HSE06 run on ScRa2SbO6 in No. 225 finished: E_f = -2.7 eV/atom
HSE06 run on Li2RaGeSe4 in I-42m, (100) surface, 3.5 Å film finished: calculated minimum vertical band gap = 2.586 eV
HSE06 run on Tl2CO3 in C2/m, neutral O vacancy (site 2 of 2), 36-atom cell finished: calculated widest gap in the density of states around E_F = 2.201 eV, calculated occupied-unoccupied gap = 2.201 eV
PBEsol run on YSbS3 in No. 11, (010) surface, 10.1 Å film finished: electron affinity (EA) = 3.5 eV